When an isolated slab with 5 metal-atom layers built from bulk ferroelectric Pca21 Hf₀.₅Zr₀.₅O₂ in the (111) orientation (polarization along c, alternating Hf and Zr planes, 2 O replaced by NH per 45 Å² cell on each surface) is calculated with PBEsol on r²SCAN+rVV10 geometries (remark: not checked against measurements), the E_rel of the parent crystal (reference: bulk monoclinic P21/c) is 55.2 meV per cation.

We ran r²SCAN+rVV10 on the 5-cation-layer free-standing (111) slab of cubic P-43m HfO₂ (4 H₂O adsorbed on each surface per 44 Å² cell) (remark: not checked against measurements) and found that its E_rel of the parent crystal (reference: bulk monoclinic P21/c) is 152.1 meV per cation.

We ran one-shot HSE06 on r²SCAN+rVV10 orbitals and geometries on a free-standing (011) film of 8 cation layers cut from polar orthorhombic (Pca21) ZrO2 (polar axis c, with 1 HCl taken up on each face per 38 Å² cell) (remark: not checked against measurements) and found that its E_rel of the parent crystal (reference: bulk monoclinic P21/c) is 62.4 meV per cation.